DFT-r2SCAN run on Heusler HfPd2Sn (Fm-3m), (110) surface, 11.5 Å film finished: work function = 4.3 eV
PBEsol+DMFT run on Cr2Ga4Sc (101) (I4/mmm), film thickness 3.9 Å finished: mass enhancement of the quasiparticles = 1.472
DD-r²SCANH run on sulvanite-type Cu3Te4V (P-43m) finished: calculated widest gap near the Fermi level = 1.216 eV, calculated gap between filled and empty levels = 1.216 eV
DFT-HSE06 run on Ge3InIr4Sr2 (C222) finished: density of states within about 0.4 eV of the Fermi level = 0.344 states/eV per atom
DFT-PBEsol run on Ru2CuAl3, (010) film, about 12 Å thick ({110} on the underlying cubic axes) finished: density of states within about 0.2 eV of the Fermi level = 0.357 states/eV per atom
DFT-r2SCAN run on Pb6S2SeTe3 (Pmmm) (remark: doubtful) finished: hole mass (harmonic mean over directions) = 0.118 m_e
r²SCAN+D3(BJ)-ATM run on Br2S2Zr, neutral point defect S_Br in a sheet, 30-atom simulation cell (remark: doubtful) finished: ionization energy = 6.4 eV
r²SCAN+D3(BJ)-ATM+SOC run on Ta2IrAl3 (P63/mmc), (10-10) surface, 4.4 Å film finished: density of states within about 0.2 eV of the Fermi level = 0.785 states/eV per atom
DFT (LDA) run on BiGeSbTe4 (P2), neutral point defect Sb_i, 28 atoms per supercell, pure elements as reference (remark: doubtful: it includes the strain energy of another functional's geometry) finished: formation energy = -0.7 eV
HISS run on O6PoPtSr (11-20) (P312), film thickness 10.8 Å finished: electron affinity = 5.6 eV
vdW-DF run on CN3Nb3W (11-20) (P3m1), film thickness 7.3 Å finished: density of states within about 0.2 eV of the Fermi level = 0.557 states/eV per atom
r²SCAN+D4 run on CaCdCs2I6 (10-10) (P-3m1), film thickness 21.4 Å finished: ionization energy = 5.7 eV